{"compound": "CaGa2O4", "space_group": "#33", "system": "Bi replacing Ca (Bi_Ca)", "method": "a hydrogen-like model (on r²SCAN's band mass)", "remark": "a hydrogen-like estimate", "defect's donor level by HSE06, below the conduction-band bottom [eV]": 0.04}
{"compound": "Cd2OS", "space_group": "#122", "system": "Ni replacing Cd (Ni_Cd)", "method": "the study of a defect in HSE06 (with r²SCAN's lattice and size correction)", "defect's donor level by HSE06, below the conduction-band bottom [eV]": 1.08, "defect's deepest level by HSE06, from the nearer band edge [eV]": 0.25}
{"compound": "ZrTi2O6", "space_group": "P1", "system": "interstitial Se", "method": "the study of a defect in HSE06 (with r²SCAN's lattice and size correction)", "defect's donor level by HSE06, below the conduction-band bottom [eV]": 0.97, "defect's acceptor level by HSE06, above the valence-band top [eV]": 3.61, "defect's deepest level by HSE06, from the nearer band edge [eV]": 2.09}
{"compound": "PtSiSb", "space_group": "Pbca", "system": "interstitial H", "method": "a hydrogen-like model (on r²SCAN+rVV10's band mass)", "remark": "a hydrogen-like estimate", "defect's donor level by HSE06, below the conduction-band bottom [eV]": 0.01, "defect's deepest level by HSE06, from the nearer band edge [eV]": 0.01}
{"compound": "monoclinic HfO2", "space_group": "P21/c", "system": "V on Hf's site", "method": "the study of a defect in HSE06 (with r²SCAN's lattice and size correction)", "defect's donor level by HSE06, below the conduction-band bottom [eV]": 4.25, "defect's acceptor level by HSE06, above the valence-band top [eV]": 2.30, "defect's deepest level by HSE06, from the nearer band edge [eV]": 2.30}
{"compound": "wurtzite SiC", "system": "Fe replacing Si (Fe_Si)", "method": "the study of a defect in HSE06 (on r²SCAN's structures)", "defect's donor level by HSE06, below the conduction-band bottom [eV]": 2.54, "defect's acceptor level by HSE06, above the valence-band top [eV]": 0.62, "defect's deepest level by HSE06, from the nearer band edge [eV]": 0.62}
{"compound": "Al2WO6", "space_group": "P-31m", "system": "Br on O's site", "method": "the study of a defect in HSE06 (with r²SCAN's lattice and size correction)", "defect's donor level by HSE06, below the conduction-band bottom [eV]": 0.80, "defect's deepest level by HSE06, from the nearer band edge [eV]": 0.80}
{"compound": "C6O2F4", "space_group": "P21/c", "system": "Se on C's site", "method": "the study of a defect in HSE06 (with r²SCAN+rVV10's lattice and size correction)", "defect's donor level by HSE06, below the conduction-band bottom [eV]": 1.39, "defect's deepest level by HSE06, from the nearer band edge [eV]": 1.39}
{"compound": "Al4SbAs3", "space_group": "#215", "system": "F replacing As (F_As)", "method": "the study of a defect in HSE06 (with r²SCAN+rVV10's lattice and size correction)", "defect's donor level by HSE06, below the conduction-band bottom [eV]": 0.87, "defect's deepest level by HSE06, from the nearer band edge [eV]": 0.52}
{"compound": "HfZr3O8", "space_group": "#1", "system": "Cr replacing Hf (Cr_Hf)", "method": "the study of a defect in HSE06 (on r²SCAN's structures)", "defect's donor level by HSE06, below the conduction-band bottom [eV]": 4.50, "defect's acceptor level by HSE06, above the valence-band top [eV]": 1.64, "defect's deepest level by HSE06, from the nearer band edge [eV]": 1.64}
{"compound": "Bi2O2S", "space_group": "Pnnm", "system": "V on Bi's site", "method": "the study of a defect in HSE06 (with r²SCAN's lattice and size correction)", "defect's donor level by HSE06, below the conduction-band bottom [eV]": 0.75, "defect's deepest level by HSE06, from the nearer band edge [eV]": 0.75}
{"compound": "Bi2MgO4", "space_group": "#12", "system": "Sn replacing Mg (Sn_Mg)", "method": "the study of a defect in HSE06 (with r²SCAN's lattice and size correction)", "defect's donor level by HSE06, below the conduction-band bottom [eV]": 0.13, "defect's deepest level by HSE06, from the nearer band edge [eV]": 0.13}
{"compound": "P4S6", "space_group": "#14", "system": "Si replacing P (Si_P)", "method": "the study of a defect in HSE06 (with r²SCAN+rVV10's lattice and size correction)", "defect's donor level by HSE06, below the conduction-band bottom [eV]": 1.68, "defect's acceptor level by HSE06, above the valence-band top [eV]": 1.39, "defect's deepest level by HSE06, from the nearer band edge [eV]": 1.39}
{"compound": "In6WO12", "space_group": "#148", "system": "O interstitial (O_i)", "method": "the study of a defect in HSE06 (with r²SCAN's lattice and size correction)", "defect's donor level by HSE06, below the conduction-band bottom [eV]": 2.35, "defect's acceptor level by HSE06, above the valence-band top [eV]": 2.41, "defect's deepest level by HSE06, from the nearer band edge [eV]": 1.41}
{"compound": "CdInPSe", "space_group": "#160", "system": "Ag replacing In (Ag_In)", "method": "the study of a defect in HSE06 (with r²SCAN+rVV10's lattice and size correction)", "defect's donor level by HSE06, below the conduction-band bottom [eV]": 1.32, "defect's acceptor level by HSE06, above the valence-band top [eV]": 0.44, "defect's deepest level by HSE06, from the nearer band edge [eV]": 0.44}
{"compound": "MoS2", "space_group": "#194", "system": "Ru replacing Mo (Ru_Mo)", "method": "the study of a defect in HSE06 (with r²SCAN+rVV10's lattice and size correction)", "defect's donor level by HSE06, below the conduction-band bottom [eV]": 1.09, "defect's acceptor level by HSE06, above the valence-band top [eV]": 1.26, "defect's deepest level by HSE06, from the nearer band edge [eV]": 0.37}
{"compound": "GaSBr7", "space_group": "#7", "system": "P replacing S (P_S)", "method": "the study of a defect in HSE06 (with r²SCAN+rVV10's lattice and size correction)", "defect's donor level by HSE06, below the conduction-band bottom [eV]": 1.73, "defect's acceptor level by HSE06, above the valence-band top [eV]": 1.57, "defect's deepest level by HSE06, from the nearer band edge [eV]": 1.57}
{"compound": "Ti7Sn3O20", "space_group": "Cmmm", "system": "F on O's site", "method": "the study of a defect in HSE06 (with r²SCAN's lattice and size correction)", "defect's donor level by HSE06, below the conduction-band bottom [eV]": 0.27, "defect's deepest level by HSE06, from the nearer band edge [eV]": 0.27}
{"compound": "LiNbO3-type ZnTiO3", "space_group": "R3c", "system": "Lu on Ti's site", "method": "the study of a defect in HSE06 (with r²SCAN's lattice and size correction)", "defect's donor level by HSE06, below the conduction-band bottom [eV]": 4.16, "defect's acceptor level by HSE06, above the valence-band top [eV]": 0.52, "defect's deepest level by HSE06, from the nearer band edge [eV]": 0.52}
{"compound": "zinc-blende InAs", "system": "Hf replacing In (Hf_In)", "method": "a hydrogen-like model (on r²SCAN+rVV10's band mass)", "remark": "a hydrogen-like estimate", "defect's donor level by HSE06, below the conduction-band bottom [eV]": 0.00, "defect's deepest level by HSE06, from the nearer band edge [eV]": 0.00}
{"compound": "P4O3S6", "space_group": "P21/m", "system": "Po on P's site", "method": "the study of a defect in HSE06 (with r²SCAN+rVV10's lattice and size correction)", "defect's donor level by HSE06, below the conduction-band bottom [eV]": 2.45, "defect's acceptor level by HSE06, above the valence-band top [eV]": 2.65, "defect's deepest level by HSE06, from the nearer band edge [eV]": 1.74}
{"compound": "SrBi2O4", "space_group": "#12", "system": "Ge replacing Bi (Ge_Bi)", "method": "the study of a defect in HSE06 (with r²SCAN+rVV10's lattice and size correction)", "defect's donor level by HSE06, below the conduction-band bottom [eV]": 1.38, "defect's acceptor level by HSE06, above the valence-band top [eV]": 2.40, "defect's deepest level by HSE06, from the nearer band edge [eV]": 1.38}
{"compound": "Bi14MoO24", "space_group": "#1", "system": "Ge replacing Bi (Ge_Bi)", "method": "the study of a defect in HSE06 (with r²SCAN's lattice and size correction)", "defect's donor level by HSE06, below the conduction-band bottom [eV]": 1.21, "defect's acceptor level by HSE06, above the valence-band top [eV]": 2.70, "defect's deepest level by HSE06, from the nearer band edge [eV]": 1.21}
{"compound": "Cu2ZnGeTe3S", "space_group": "#8", "system": "H interstitial (H_i)", "method": "the study of a defect in HSE06 (with r²SCAN+rVV10's lattice and size correction)", "defect's donor level by HSE06, below the conduction-band bottom [eV]": 0.19, "defect's acceptor level by HSE06, above the valence-band top [eV]": 0.45, "defect's deepest level by HSE06, from the nearer band edge [eV]": 0.19, "formation energy of interstitial H⁺ at the valence-band top, from H2 gas, by HSE06 [eV]": 1.48}